Computed values

Calculations on the Sr3Ti2O7 member of the Ruddlesden-Popper homologous series ((001) thin film, +1% in-plane biaxial strain, I4/mmm, ideal Ruddlesden-Popper setting with a ≤ b) with r2SCAN+rVV10 (remark: this method missed its lab check; functionals disagree on whether it's polar; r2SCAN+rVV10 missed a lab check of how strain shifts anatase's soft mode) yield an a-axis soft-mode contribution normalized to the a-axis ionic dielectric constant of 0.99 and a ratio of the soft-mode dielectric strength to the ionic permittivity along b of 0.99.
With r2SCAN+rVV10, we obtain for Ruddlesden-Popper Ba4Zr3O10 (stress-free, space group I4/mmm, the ideal Ruddlesden-Popper cell's axes a ≤ b) (remark: this method missed its lab check) an a-axis soft-mode contribution normalized to the a-axis ionic dielectric constant of 0.57 and a ratio of the soft-mode dielectric strength to the ionic permittivity along b of 0.57.